- SnO2(110) (rutile), hydroxylated, with 4.7 terminal OH/nm² and 4.7 bridging OH/nm², Sn atom (in C4H12N2Sn; bonded to 2 N, and to 2 O of the surface) of the adsorbed product of the step O-H* + O-Sn(NMe2)3* → (O)2Sn(NMe2)2* + HNMe2 (earlier: Sn(NMe2)4 binds at O-H and loses NMe2 as HNMe2), adsorption density 0.78 nm⁻²: HSE06 ΔSCF on r2SCAN+rVV10 geometries (remark: its lab check passed, but had no case like this; its calibration, in a metal, may not carry over; the product may have lower forms) binding energy E_b of the tin 3d5/2 level with respect to the vacuum level of the surface without adsorbates (calibrated to one measured line) 492.43 eV